| Crystal | Case | Functional | Average Ta-Br bond distance [Å] | Minimum intermolecular Br–Br distance [Å] |
|---|---|---|---|---|
| crystalline Ta2Br10 | molecular crystal, space group C2/m, 3 formula units per primitive cell | rev-vdW-DF2 | 2.543 | 3.74 |